Computed values

r2SCAN+rVV10 gives tetragonal HgCdSnSe₄ (mercury cadmium tin selenide) [I-4, no. 82] a VB1–VB2 splitting of 0.00 eV.
r2SCAN predicts that monoclinic gallium(III) sulfide has a VB1–VB2 splitting of 0.50 eV.
r2SCAN+rVV10 gives monoclinic N₂BrCl [C2/c, no. 15] a VB1–VB2 splitting of 0.73 eV.
r2SCAN gives orthorhombic Sm₃NbO₄S₃ [Pna2₁, no. 33] a VB1–VB2 splitting of 0.00 eV.
r2SCAN+rVV10 predicts that orthorhombic TlHg₃Sb₂Br₃ [Pbcm, no. 57] has a VB1–VB2 splitting of 0.41 eV.
r2SCAN gives trigonal CdGeTeO₆ [P-31c, no. 163] a VB1–VB2 splitting of 0.00 eV.
r2SCAN predicts that CaHoCuSe2S [Cmcm] has a VB1–VB2 splitting of 0.00 eV.
r2SCAN gives Pa2H4Te3 [C2/m] a VB1–VB2 splitting of 0.00 eV.
r2SCAN gives cubic Zn₄B₆O₁₂S [I-43m, no. 217] a VB1–VB2 splitting of 0.00 eV.
r2SCAN+rVV10 gives C2H18N8O8P2 [P-1] a VB1–VB2 splitting of 0.37 eV.
r2SCAN+rVV10 predicts that trigonal Bi₄As₂S₃ [P-3m1, no. 164] has a VB1–VB2 splitting of 0.13 eV.
r2SCAN+rVV10 gives triclinic C₁₄H₁₃F₂N₃O₂S [P-1, no. 2] a VB1–VB2 splitting of 0.00 eV.
r2SCAN+rVV10 gives C8H13NO3 [P-1] a VB1–VB2 splitting of 0.02 eV.
r2SCAN+rVV10 predicts that monoclinic InAlSe₂ (indium aluminum selenide) [Cm, no. 8] has a VB1–VB2 splitting of 1.39 eV.
r2SCAN gives MgO [P42/mnm] a VB1–VB2 splitting of 0.00 eV.
r2SCAN+rVV10 gives Tl2PbBe2F8 [R-3m] a VB1–VB2 splitting of 0.17 eV.